Simulation summary

crystal & symmetry & theory & K$_{0}$ [GPa] \\
\hline
Nb$_{3}$Pt$_{4}$ & #139 & PBEsol & 246 \\
Ga2Al5P4As3 & R3m & PBEsol & 80 \\
MgInCu$_{3}$Ag & #160 & PET-OMAD-S (machine-learned potential) & 98 \\
Ti2TaBi & P4/mmm & HSE06 & 139 \\
Pt$_{8}$Ag & #139 & EAM (force field) & 270 \\
B$_{3}$PAsSb & #156 & PBEsol & 132 \\
Sr$_{2}$Pb & #225 & PET-OMat-S (machine-learned potential) & 21 \\
Ti$_{3}$MoAl$_{2}$C$_{2}$ & #156 & PBEsol & 161 \\
Sn$_{7}$STe$_{6}$ & #166 & MACE-MPA-0 (machine-learned potential) & 40 \\
LaLuV2O8 & I-4m2 & CHGNet 0.3.0 (machine-learned potential) & 111 \\
InAl$_{3}$P$_{3}$As & #25 & PBEsol & 78 \\
ScZrRuCo & #99 & optPBE-vdW & 146 \\
ZnCd$_{3}$SSe$_{2}$Te & #38 & Stillinger-Weber (force field) & 58 \\
PoTe3Cl4 & Cm & optPBE-vdW & 12 \\
Mg3NbIr4 & P4/mmm & SevenNet-0 (machine-learned potential) & 171 \\
Na$_{2}$LiSb & #194 & PET-MAD-S 1.6+D3(BJ) (machine-learned potential) & 24 \\